[DFT-LDA] BaPd2In [Pmmn], (001) surface: surface energy = 0.50 J/m2
[r²SCAN+rVV10] antiperovskite Mg₃NSb, (310)-oriented surface: surface energy = 1.25 J/m2
[r2SCAN meta-GGA] cubic strontium tin oxide [Pm3̄m, no. 221], (210)-oriented surface: surface energy = 1.52 J/m2
[r2SCAN meta-GGA] Ca4Ni3C5 [C2/m], (111) surface, no spin: surface energy = 1.06 J/m2
[r2SCAN meta-GGA] Mo3Ir [Pm-3n], (221) surface: surface energy = 3.06 J/m2
[r²SCAN+rVV10] Ag₂SeO₄ (silver(I) selenate) [Fddd, no. 70], (010)-oriented surface: surface energy = 0.58 J/m2
[r2SCAN meta-GGA] cubic lead zirconium oxide [Pm3̄m, no. 221], (100)-oriented surface (remark: perhaps lowered by a distortion): surface energy = 1.00 J/m2
[r²SCAN+rVV10] CaCuSb [P6₃/mmc, no. 194], (0001)-oriented surface: surface energy = 1.06 J/m2